Task: estimate the r2SCAN result for Au transport along the Σ9 (221) symmetric [11̄0]-tilt grain boundary in face-centered cubic Cu (remark: this method missed its lab check; may depend on the cell's width).
Answer: Em(Au_Cu–V_Cu) along [11̄0] 0.75 eV and diffusion barrier of the Au interstitial or interstitialcy along [11̄0] 0.55 eV